Simulation summary

We ran rMS-RPBEl on a neutral Al antisite on the Mn site (6-fold site) in Mn<sub>3</sub>Al<sub>2</sub>B<sub>2</sub> (Cmmm) (relative to the pure elements, supercell of 35 atoms) (remark: doubtful: it includes the strain energy of another functional's geometry) and found that its formation energy E<sub>f</sub> is 2.34 eV.

We ran r²SCAN on a neutral missing Cu atom in Ba<sub>2</sub>Au<sub>3</sub>Cu (Fmmm) (relative to the pure elements, supercell of 36 atoms) and found that its formation energy E<sub>f</sub> is -0.04 eV.